compound & case & method & remark & result \\
\hline
Ru in place of one Si atom in the top plane of the Si-terminated Mo3Si(110) surface & - & RPBE on rescaled rev-vdW-DF2 geometries & the same calculation in rev-vdW-DF2 missed its lab check on pure metals & substitution energy (Ru taken from solid Ru, Si returned to solid Si) 2.19 eV; segregation energy (from the like site 3.2 Å deep, negative if this site is favored) 0.50 eV \\
Ni in place of one Co atom 0.2 Å below the Al/Co-terminated CoAl(110) surface & - & RPBE on rescaled rev-vdW-DF2 geometries & the same calculation in rev-vdW-DF2 missed its lab check on pure metals & substitution energy (Ni taken from ferromagnetic solid Ni, Co returned to ferromagnetic solid Co) -0.51 eV; segregation energy (from the like site 4.1 Å deep, negative if this site is favored) -0.46 eV \\
Co/Si-terminated CoSi(100) slab with Ta substituted for one of its top-layer Si atoms & - & BEEF-vdW on rescaled rev-vdW-DF2 geometries & the same calculation in rev-vdW-DF2 missed its lab check on pure metals; the clean slab may be magnetic & substitution energy (Ta taken from solid Ta, Si returned to solid Si) 1.19 eV \\
hafnium incorporated at one Si lattice site 0.5 Å beneath the Si-terminated (112) surface of WSi$_2$ (tetragonal) & - & RPBE on rescaled rev-vdW-DF2 geometries & the same calculation in rev-vdW-DF2 missed its lab check on pure metals & substitution energy (Hf taken from solid Hf, Si returned to solid Si) 0.09 eV; segregation energy (from the like site 4.4 Å deep, negative if this site is favored) -1.19 eV \\
P_Zr in ZrSi$_2$(021) (Si-terminated, site depth 4.6 Å) & axes c < a < b, P relaxes off the site & rev-vdW-DF2 & this method missed its lab check on pure metals; metastable, as a structure with a displaced host atom lies lower & substitution energy (P taken from gaseous PH3 minus 3/2 H2, Zr returned to solid Zr) 3.73 eV \\
Ti_Cu in Cu(100) (site depth 5.4 Å) & - & r2SCAN+rVV10 on rescaled rev-vdW-DF2 geometries & the same calculation in rev-vdW-DF2 missed its lab check on pure metals & substitution energy (Ti taken from solid Ti, Cu returned to solid Cu) 0.17 eV \\
Ag_Pt in PtSi(011) (Si-terminated, site depth 4.0 Å) & crystal axes b, a, c in order of increasing length & BEEF-vdW on rescaled rev-vdW-DF2 geometries & the same calculation in rev-vdW-DF2 missed its lab check on pure metals & substitution energy (Ag taken from solid Ag, Pt returned to solid Pt) 2.22 eV \\
Hf_Nb in Nb(110) (site depth 2.2 Å) & - & BEEF-vdW on rescaled rev-vdW-DF2 geometries & the same calculation in rev-vdW-DF2 missed its lab check on pure metals & substitution energy (Hf taken from solid Hf, Nb returned to solid Nb) 0.24 eV; segregation energy (from the like site 4.6 Å deep, negative if this site is favored) 0.01 eV \\